DFT results

Formula & Symmetry & System & Method & Remark & Formation energy [eV] \\
\hline
Bi$_3$SbSTe$_5$ & Cm, #8 & neutral copper interstitial defect ($\mathrm{Cu_{i}}$), 30-atom supercell, elemental reference states & r²SCAN+D3(BJ) & - & 1.4 \\
Zr$_3$Cr$_2$N$_5$ & C2/m, #12 & neutral chromium monovacancy ($\mathrm{V_{Cr}}$), 30-atom supercell, elemental reference states & r²SCAN+rVV10 & - & 0.4 \\
SrAuF$_4$ & I4/mcm, #140 & neutral gold on the strontium site ($\mathrm{Au_{Sr}}$), 24-atom supercell, elemental reference states & HSE06 & doubtful: it includes the strain energy of another functional's geometry & 9.8 \\
ordered Sn$_{0.375}$Si$_{0.625}$ & P3m1, #156 & neutral silicon monovacancy ($\mathrm{V_{Si}}$) (site 4 of 5), 32-atom cell, Sn-rich growth conditions & PET-OMAD-S (machine-learned potential) & - & -0.3 \\
Cd2STe & R3m & neutral Cd-on-Te antisite (site 2 of 4), 48-atom cell, from the pure elements & SOGGA & doubtful: it includes the strain energy of another functional's geometry & 2.8 \\
Sc$_3$CoAl$_3$Sn$_2$ & P31m, #157 & neutral aluminum monovacancy ($\mathrm{V_{Al}}$), 27-atom supercell, elemental reference states & PBEsol & - & 2.0 \\
TaMoSSe$_3$ & P3m1, #156 & neutral interstitial tantalum ($\mathrm{Ta_{i}}$), 48-atom supercell, elemental reference states & r²SCAN+D3(BJ) & - & 0.1 \\
TaAl & P6$_3$/mmc, #194 & neutral tantalum monovacancy ($\mathrm{V_{Ta}}$), 36-atom cell, Ta-rich growth conditions & r2SCAN & - & 3.6 \\